Calculated properties

r2SCAN meta-GGA gives Zr5Sb4 (P63/mcm) an average volume per atom of 22.2 Å3/atom.

a learned potential, on a structure that the potential relaxed and DFT didn't predicts that Ga3VO12H12 (R3) has a volume of the MLFF-optimized structure without DFT optimization of 7.40 Å3/atom, an E_f (MLIP energy and geometry, not DFT-relaxed) of -1.542 eV/atom and a ML-potential decomposition energy (negative if stable, structure relaxed by the potential and not by DFT) of 34 meV atom⁻¹.

r2SCAN+U gives KBaMnFe3O7 (P63) an E_form of -1.95 eV/atom.

DFT (PBEsol) gives Ag3Pd4O12 (Immm) a mass density of 6.93 g/cm³ and a density of states at the Fermi level of 0.48 per eV per atom.

HSEsol predicts that CuCdBS3 (Cc) has a calculated band-gap energy of 2.46 eV.

r2SCAN meta-GGA gives Sc2OsPd (Fm-3m) an average volume per atom of 16.9 Å3/atom.

r2SCAN meta-GGA predicts that L12 Ni3Ge has a rigidity modulus of 99 GPa and an elastic modulus (E) of 256 GPa.

DFT (PBE) gives Cu3TaTe4 (P-43m) a calculated E_g^dir of 1.61 eV.

r2SCAN meta-GGA predicts that ZnTeO4 (I-4) has an E_form of -1.04 eV/atom.

r2SCAN meta-GGA gives Cu3(OH)2F4 (P21/c) a maximal altermagnetic spin-splitting energy of 0.17 eV, an average AM spin splitting of 0.038 eV and an altermagnetic (AM) stabilisation energy ΔE = min(E_non-AM) − min(E_AM) of 2.9 meV per magnetic atom.

r2SCAN+D4 predicts that As3S6I (P1) has a magnetization M of 0.00 Bohr magnetons per atom.

r2SCAN+D4 predicts that orthorhombic LuF3 has a magnetization M of 0.00 Bohr magnetons per atom.